Computed values

Calculations on Hg1 Li2 S3 Si1 Te1 (Cm, #8) with PBEsol (remark: without LO-TO splitting) yield a highest zone-center phonon frequency of 514 cm-1.

With HSE12s, we obtain for HfMnPt2 (I4/mmm) a net magnetic moment of 1.2 μB/atom.

With r²SCAN, we obtain for Cl4 In1 K2 Rb1 (P2/m, #10) (+1.5% (001) biaxial strain, out-of-plane dimension fixed) an energy relative to the unstrained cell of 1.835 meV/atom and a mean in-plane stress, positive in tension of 0.574 GPa.

Calculations on CaIn2Si2 (C2/m) with PET-MAD-S 1.6 (machine-learned potential) yield a volume of 25 Å³/atom.